First-principles data

Cd5 S4 Se2 Zn1 (space group Pmm2), substitutional Hg impurity at the Cd site (HgCd) (next to 2 S and 2 Se), 1 of 20 replaced
functional: SevenNet-l3i5 (machine-learned potential)
substitution energy E_sub: 0.97 eV

Co3NiSi8 (space group C2/m), neutral Co-on-Si antisite (site 4 of 4), 36-atom cell, from the pure elements
functional: DFT-r2SCAN
remark: doubtful: it includes the strain energy of another functional's geometry
E_form: 1.20 eV

InCdBr3 (space group Pnma)
functional: PET-OMat-S (machine-learned potential)
volume: 33.0 Å³/atom

Pt1 Se8 Sn2 Ta1 (space group P3m1)
functional: DFT-HSE06
N(E) within ~0.4 eV of EF: 0.167 states/eV per atom

ordered Cs0.5K0.5O (space group C2/c), substitutional Ba impurity at the K site (BaK), 1 of 8 replaced
functional: SCAN+rVV10
remark: doubtful: it includes the strain energy of another functional's geometry
substitution energy E_sub: -0.32 eV

Sn2ZnO3 (space group Pmmn), sheet, 1 layer
functional: r²SCAN+D3(BJ)
electron affinity: 2.42 eV

Ag2 Au1 In1(100) (space group I-4m2), 6.3 Å slab
functional: DFT-HSE06
WF: 4.23 eV

Au4 Mg3 Pd2 Zn3 (space group Imm2)
functional: DFT-PBEsol
N(E) within ~0.4 eV of EF: 0.292 states/eV per atom
G_Hill: 24.57 GPa
Hill-averaged Young's modulus: 69.03 GPa
Γ-point frequency of the computational cell's topmost phonon branch: 279.9 cm^-1
ν (Hill average): 0.405
longitudinal wave speed cL in a polycrystal: 3.695 km s⁻¹

Pd4 Pt1 Zr1 (space group F-43m)
functional: DFT-HSE06
formation enthalpy: -0.53 eV/atom

TaNi3 (space group Pm-3n), Ti substituting for Ta, 1 in 8
functional: r²SCAN+SOC
remark: doubtful: it includes the strain energy of another functional's geometry
substitution energy E_sub: -0.08 eV

LaYSeS (space group R3m)
functional: DFT (LDA)
remark: doubtful: it includes the strain energy of another functional's geometry
formation enthalpy: -2.15 eV/atom

monoclinic wolframite-type CuWO4(001), 7.5 Å slab
functional: MACE-MPA-0 (machine-learned potential)
remark: not the ground state
surface formation energy: 0.75 J m-2

DyNi2Ge2 (space group I4/mmm)
functional: DFT-PBEsol
volume: 15.7 Å³/atom

In3 Pd1 Ti2 Zr10 (space group P4mm), middle pair
functional: HSEsol
N(E) within ~0.4 eV of EF: 0.856 states/eV per atom

Sc4B7C (space group Pmm2), middle pair
functional: DFT-r2SCAN
N(E) within ~0.4 eV of EF: 0.259 states/eV per atom
energy change ΔE on forming the pair from isolated defects: 0.105 eV

C4 Nb1 Ta1 Ti2 (space group Pmm2), substitutional P impurity at the C site (PC) (site 4 of 4), 1 of 16 replaced
functional: HSE12s
N(E) within ~0.4 eV of EF: 0.234 states/eV per atom